Crystal  Space group  Case  Method  Remark  Result
TaSi2  P6222, no. 180  suspended 0.82 nm diameter [10-10]-oriented nanowire, wire stoichiometry Ta10Si20, 30 atoms in the 1D unit cell  RPBE on rescaled r²SCAN geometries  this method missed its lab check on elements' work functions  work function 4.12 eV
Rh(111) surface carrying 8.0 adsorbed nitrogen atoms per nm², with no termination before adsorption  -  periodic surface cell, 0.75 nm² in area  r²SCAN+rVV10  r2SCAN+rVV10's magnetism here may be an artefact; this method missed its lab check on level shifts  work function 6.09 eV; change in work function from the unmodified surface 0.85 eV
Co  P63/mmc, no. 194  isolated 0.79 nm thick (0001) slab, 4-atomic-layer slab, ordered N adsorption on the top side at a coverage of 9.6 × 10¹⁴ atoms/cm²  PBEsol  this method missed its lab check on elements' work functions  work function (mean of the top and bottom faces) 5.63 eV
AlNi  Pm-3m, no. 221  suspended 1.92 nm diameter [111]-oriented nanowire, wire stoichiometry Al61Ni61, 122 atoms in the 1D unit cell  r²SCAN  this method missed its lab check on elements' work functions  work function 4.76 eV
V adatom on free-standing graphene with a F-passivated six-atom pore (one ring missing), one F on each of the 6 rim atoms  -  adatom at its adsorption site, supercell with 72 sheet atoms  r²SCAN+rVV10  -  work function (on the atom's side) 3.68 eV
WC  P-6m2, no. 187  isolated 1.28 nm thick (0001) slab, 9-atomic-layer slab, W termination on both surfaces, ordered Cl overlayer adsorbed on the upper one at a coverage of 6.8 atoms/nm²  PBEsol on rescaled r²SCAN geometries  this method missed its lab check on elements' work functions  work function (mean of the top and bottom faces) 4.26 eV
Re  P63/mmc, no. 194  isolated 4.02 nm thick (0001) slab, 18-layer slab  PBEsol on rescaled r²SCAN geometries  this method missed its lab check on elements' work functions  work function 5.02 eV
ZrN  Fm-3m, no. 225  isolated 1.78 nm thick (110) slab, 11-layer slab  RPBE on rescaled r²SCAN geometries  this method missed its lab check on elements' work functions  work function 3.30 eV
Ti  P63/mmc  free-standing 1.16 nm thick (0001) film, 5 atomic layers  r²SCAN  this method missed its lab check on elements' work functions; magnetic here, unlike the bulk, perhaps spuriously  work function 4.02 eV
Ru2Al3  I4/mmm  free-standing 1.86 nm thick (101) film, 31 atomic layers, both faces Al-terminated and cut 0.58 Å above the next Al layer  PBEsol on rescaled r²SCAN geometries  this method missed its lab check on elements' work functions  work function 4.04 eV
Ta2N  P-3m1, no. 164  suspended 1.02 nm diameter [0001]-oriented nanowire, wire stoichiometry Ta20N10, 30 atoms in the 1D unit cell  r²SCAN  this method missed its lab check on elements' work functions; magnetic here, unlike the bulk, perhaps spuriously  work function 3.89 eV
adlayer of ZrCp on Al-terminated D023-ZrAl3(110)  -  slab area 1.47 × 10⁻¹⁴ cm² per cell  rev-vdW-DF2  a forced packing, past saturation  work function (4.8 per nm²) 3.28 eV; mean Bader charge per adsorbate (4.8 per nm²) 0.39 e; work function (5.4 per nm²) 3.12 eV; mean Bader charge per adsorbate (5.4 per nm²) 0.30 e
PdSi  Pnma, no. 62  suspended 0.47 nm diameter [010]-oriented nanowire, wire stoichiometry Pd2Si2, 4 atoms in the 1D unit cell  r²SCAN  this method missed its lab check on elements' work functions; counted from a Fermi level inside its gap  work function 4.62 eV
OsSi  Pm-3m  free-standing 0.56 nm diameter [110] nanowire, 8 atoms per repeat, as Os4Si4  PBEsol on rescaled r²SCAN geometries  this method missed its lab check on elements' work functions  work function 4.88 eV
adlayer of acac on Al/Cu-terminated η2-CuAl(001) (axes b < c < a)  -  1.48 nm² cell, acac: acetylacetonate  rev-vdW-DF2  may be far too high, as forms that rebuild the surface were set aside  work function (4.7 per nm²) 2.98 eV; mean Bader charge per adsorbate (4.7 per nm²) -1.17 e
Ir(111) surface carrying 5.2 adsorbed oxygen atoms per nm², with no termination before adsorption  -  periodic surface cell, 0.76 nm² in area  RPBE//r²SCAN+rVV10  r2SCAN+rVV10 missed its lab check on level shifts  work function 5.67 eV; change in work function from the unmodified surface 0.31 eV
Cu2Al3  P-3m1  free-standing 0.74 nm diameter [10-10] nanowire, 21 atoms per repeat, as Al13Cu8  r²SCAN  this method missed its lab check on elements' work functions; partly reconstructed from the ideal cut  work function 4.29 eV
16.4 Br atoms nm⁻² on initially bare CoSi2(111) ending in a Si-Co-Si trilayer  -  periodic surface cell, 1.10 nm² in area  rev-vdW-DF2//r²SCAN+rVV10  a rebuilt layer, which a real surface needn't reach; r2SCAN+rVV10's magnetism here may be an artefact  work function 5.14 eV; change in work function from the unmodified surface -0.16 eV
Cu  Fm-3m, no. 225  isolated 1.24 nm thick (111) slab, 6-atomic-layer slab, ordered Cl adsorption on the top side at a coverage of 9 × 10¹⁴ atoms/cm²  PBEsol on rescaled r²SCAN geometries  this method missed its lab check on elements' work functions  work function (mean of the top and bottom faces) 5.05 eV
Al2Sc  Fd-3m  free-standing 1.09 nm thick (111) film, 9 atomic layers, both faces Al-terminated and cut 1.64 Å above the next Sc layer  r²SCAN  this method missed its lab check on elements' work functions  work function 4.36 eV
CoSi  P213  free-standing 1.32 nm diameter [111] nanowire, 98 atoms per repeat, as Co49Si49  PBEsol on rescaled r²SCAN geometries  this method missed its lab check on elements' work functions  work function 4.72 eV
Al3Ir  P63/mmc  free-standing 0.85 nm diameter [2-1-10] nanowire, 16 atoms per repeat, as Al12Ir4  PBEsol on rescaled r²SCAN geometries  this method missed its lab check on elements' work functions; partly reconstructed from the ideal cut  work function 4.07 eV
ZrSi2  Cmcm  free-standing 1.83 nm thick (001) film, 10 atomic layers  RPBE on rescaled r²SCAN geometries  this method missed its lab check on elements' work functions  work function 4.20 eV
adlayer of tmeda on Al-terminated Ni2Al3(10-11)  -  1.93 nm² cell, tmeda: tetramethylethylenediamine  rev-vdW-DF2  -  work function (2.1 per nm²) 2.05 eV; mean Bader charge per adsorbate (2.1 per nm²) -0.25 e
Ag(100) surface carrying 9.0 adsorbed oxygen atoms per nm², with no termination before adsorption  -  periodic surface cell, 1.33 nm² in area  r²SCAN+rVV10  a rebuilt layer, which a real surface needn't reach; this method missed its lab check on level shifts  work function 5.41 eV; change in work function from the unmodified surface 1.13 eV
I-covered TiN(100) at a coverage of 8.4 I atoms/nm², starting from the clean surface  -  periodic surface cell, 0.71 nm² in area  rev-vdW-DF2//r²SCAN+rVV10  -  work function 5.08 eV; change in work function from the unmodified surface 1.89 eV
Al3Pt2  P-3m1, no. 164  suspended 0.58 nm diameter [2-1-10]-oriented nanowire, wire stoichiometry Al4Pt3, 7 atoms in the 1D unit cell  r²SCAN  this method missed its lab check on elements' work functions; magnetic here, unlike the bulk, perhaps spuriously  work function 4.41 eV
MoP  P-6m2  free-standing 3.02 nm thick (0001) film, 19 atomic layers, both faces Mo-terminated, with 5.5 O atoms/nm² adsorbed in an ordered layer on the top face  r²SCAN  this method missed its lab check on elements' work functions  work function (mean of the top and bottom faces) 4.49 eV
reconstructed C54 TiSi2(001) slab with 30.6 F per nm² adsorbed  -  periodic surface cell, 1.57 nm² in area  rev-vdW-DF2//r²SCAN+rVV10  a rebuilt layer, which a real surface needn't reach  work function 5.72 eV; change in work function from the unmodified surface 1.14 eV
Ru2Si  Pnma, no. 62  suspended 0.61 nm diameter [100]-oriented nanowire, wire stoichiometry Ru8Si4, 12 atoms in the 1D unit cell  r²SCAN  this method missed its lab check on elements' work functions; magnetic here, unlike the bulk, perhaps spuriously; counted from a Fermi level inside its gap  work function 4.55 eV
Al3Sc  Pm-3m  free-standing 2.53 nm diameter [100] nanowire, 120 atoms per repeat, as Al90Sc30  RPBE on rescaled r²SCAN geometries  this method missed its lab check on elements' work functions  work function 3.74 eV
NbSi2  P6222  free-standing 0.58 nm diameter [10-10] nanowire, 15 atoms per repeat, as Nb5Si10  r²SCAN  this method missed its lab check on elements' work functions; partly reconstructed from the ideal cut  work function 4.08 eV